First-principles data

[LAK on r2SCAN geometries] a-InGaZnO (In:Ga:Zn = 3:1:1), O atom (bonded to 1 In, 1 Ga and 2 Zn; 2.57 Å from the defect) at an O vacancy holding two H (charge +2; as one H on metal and a hydroxyl; the missing O was bonded to 2 In and 1 Ga; nearest metals Ga at 1.7 Å, In at 2.3 Å, In at 2.9 Å, In at 3.3 Å and Zn at 3.4 Å) (remark: such values missed their lab check; a learned potential made the glass; includes a lasting rearrangement of the glass; the sign means little, as η is near 1): quadrupole coupling C_Q of ¹⁷O = -2.45 MHz
[r²SCAN] Ga-Zn-O in the amorphous phase (Ga:Zn at. ratio 2:1), O atom (bonded to 3 Ga at 1.81 to 1.96 Å), quenched structure 7, no defects (remark: such values missed their lab check; a learned potential made the glass): quadrupole coupling C_Q of ¹⁷O = 5.09 MHz, field-gradient asymmetry η = 0.68
[r²SCAN] a-InGaZnO (In:Ga:Zn = 1:4:1), O atom (bonded to 3 Ga; 2.74 Å from the defect) at an O vacancy (charge 0; the missing O was bonded to 1 In and 2 Ga; nearest metals In at 1.2 Å, Ga at 1.6 Å, Ga at 3.2 Å, Ga at 3.3 Å and Ga at 3.4 Å) (remark: such values missed their lab check; a learned potential made the glass; includes a lasting rearrangement of the glass): quadrupole coupling C_Q of ¹⁷O = 5.88 MHz, field-gradient asymmetry η = 0.22
[LAK on r2SCAN geometries] a-InGaZnO (In:Ga:Zn = 3:2:1), O atom (bonded to 2 In, 1 Ga and 1 Zn; 3.69 Å from the defect) at interstitial H (charge +1; as a hydroxyl; nearest metals Zn at 2.3 Å, Ga at 2.4 Å, In at 2.6 Å, Ga at 3.0 Å and In at 3.0 Å) (remark: such values missed their lab check; a learned potential made the glass): quadrupole coupling C_Q of ¹⁷O = -2.49 MHz
[r²SCAN] amorphous In-Ga-Zn oxide (In:Ga:Zn = 2:1:3), O atom (bonded to 3 In and 1 Zn at 2.02 to 2.23 Å), defect-free, quenched sample 7 (remark: such values missed their lab check; a learned potential made the glass): quadrupole coupling C_Q of ¹⁷O = 2.13 MHz, field-gradient asymmetry η = 0.78
[HSE06 on r2SCAN geometries] In-Ga-O in the amorphous phase (In:Ga at. ratio 1:2), O atom (bonded to 1 In and 2 Ga at 1.77 to 2.10 Å), quenched structure 5, no defects (remark: such values missed their lab check; a learned potential made the glass): quadrupole coupling C_Q of ¹⁷O = 4.47 MHz
[r²SCAN] In-Ga-O in the amorphous phase (In:Ga at. ratio 1:1), O atom (bonded to 3 In at 2.10 to 2.14 Å), quenched structure 7, no defects (remark: such values missed their lab check; a learned potential made the glass): quadrupole coupling C_Q of ¹⁷O = 5.26 MHz, field-gradient asymmetry η = 0.09
[LAK on r2SCAN geometries] amorphous Ga-Zn oxide (Ga:Zn = 1:5), O atom (bonded to 4 Zn; 3.82 Å from the defect) at interstitial H (charge -1; as a hydroxyl; nearest metals Zn at 2.3 Å, Zn at 2.3 Å, Zn at 2.4 Å, Zn at 2.6 Å and Zn at 2.9 Å) (remark: such values missed their lab check; a learned potential made the glass; it may ionize in a larger cell; metals trap two of the electrons, and in HSE06 such forms are almost never as stable as charge +1; includes a lasting rearrangement of the glass; the sign means little, as η is near 1): quadrupole coupling C_Q of ¹⁷O = -1.63 MHz
[LAK on r2SCAN geometries] a-InGaZnO (In:Ga:Zn = 2:3:1), O atom (of a hydroxyl; neighbours In at 2.29 Å (which has 6 O), In at 2.38 Å (5 O), In at 2.41 Å (6 O); H at 0.983 Å; 0.98 Å from the defect) at interstitial H (charge -1; as a hydroxyl; nearest metals Ga at 2.3 Å, In at 2.8 Å, In at 2.8 Å, In at 2.9 Å and Ga at 2.9 Å) (remark: such values missed their lab check; a learned potential made the glass; metals trap two of the electrons, and in HSE06 such forms are almost never as stable as charge +1; includes a lasting rearrangement of the glass): quadrupole coupling C_Q of ¹⁷O = -5.76 MHz, field-gradient asymmetry η = 0.39
[r²SCAN] Ga-Zn-O in the amorphous phase (Ga:Zn at. ratio 1:2), O atom (bonded to 1 Ga and 3 Zn; 2.93 Å from the defect) at an O vacancy (charge +2; the missing O was bonded to 2 Ga and 2 Zn; nearest metals Zn at 2.1 Å, Ga at 2.2 Å, Ga at 2.5 Å, Zn at 2.6 Å and Zn at 3.1 Å) (remark: such values missed their lab check; a learned potential made the glass; includes a lasting rearrangement of the glass): quadrupole coupling C_Q of ¹⁷O = -2.87 MHz, field-gradient asymmetry η = 0.42
[HSE06 on r2SCAN geometries] amorphous In-Zn oxide (In:Zn = 2:1), O atom (bonded to 2 In and 2 Zn at 2.03 to 2.24 Å), defect-free, quenched sample 8 (remark: such values missed their lab check; a learned potential made the glass; the sign means little, as η is near 1): quadrupole coupling C_Q of ¹⁷O = 4.39 MHz
[r²SCAN] amorphous Ga-Zn oxide (Ga:Zn = 5:1), O atom (bonded to 2 Ga and 1 Zn; 2.89 Å from the defect) at an O vacancy with one H 2.8 Å away (charge -1; as H on metal; the missing O was bonded to 3 Ga; the metals nearest to the vacant site are Ga at 1.5 Å, Ga at 1.6 Å, Ga at 2.3 Å, Ga at 2.9 Å and Ga at 3.1 Å) (remark: such values missed their lab check; a learned potential made the glass; metals trap two of the electrons): quadrupole coupling C_Q of ¹⁷O = 4.67 MHz, field-gradient asymmetry η = 0.61
[HSE06 on r2SCAN geometries] a-InGaZnO (In:Ga:Zn = 5:1:6), O atom (bonded to 1 In and 3 Zn at 1.87 to 2.27 Å), quenched structure 5, no defects (remark: such values missed their lab check; a learned potential made the glass): quadrupole coupling C_Q of ¹⁷O = 2.63 MHz
[r²SCAN] amorphous In-Zn oxide (In:Zn = 1:3), O atom (bonded to 1 In and 3 Zn; 3.37 Å from the defect) at an O vacancy holding one H (charge +1; as H on metal; the missing O was bonded to 1 In and 3 Zn; nearest metals Zn at 1.8 Å, In at 2.1 Å, Zn at 2.5 Å, Zn at 2.6 Å and Zn at 2.9 Å) (remark: such values missed their lab check; a learned potential made the glass): quadrupole coupling C_Q of ¹⁷O = 4.30 MHz, field-gradient asymmetry η = 0.38
[LAK on r2SCAN geometries] a-InGaZnO (In:Ga:Zn = 1:2:1), O atom (bonded to 1 In and 2 Ga; 3.33 Å from the defect) at an O vacancy with one H 3.9 Å away (charge -1; as H on metal; the missing O was bonded to 2 Ga and 1 Zn; the metals nearest to the vacant site are Ga at 1.3 Å, Ga at 2.1 Å, In at 2.1 Å, Ga at 3.3 Å and Ga at 3.4 Å) (remark: such values missed their lab check; a learned potential made the glass; metals trap two of the electrons, and in HSE06 such forms are almost never as stable as charge +1): quadrupole coupling C_Q of ¹⁷O = 4.28 MHz
[HSE06 on r2SCAN geometries] In-Zn-O in the amorphous phase (In:Zn at. ratio 5:1), O atom (bonded to 4 In at 2.15 to 2.32 Å), quenched structure 6, no defects (remark: such values missed their lab check; a learned potential made the glass): quadrupole coupling C_Q of ¹⁷O = 1.83 MHz